First-principles data

1. gas-phase reaction Hf(N(CH3)2)3Cp + cyclo[NHSiH2NHSiH2] → Hf(NHSiH2NHSiH2N(CH3)2)(N(CH3)2)2Cp, second reactant: a molecular model of a silazane ring of two Si; surface modeled: silicon nitride: ωB97X-D3(BJ) net atomic charge of Hf in the product from Hirshfeld population analysis 0.64 e, reaction-centre Si charge in the product by Hirshfeld partitioning 0.39 e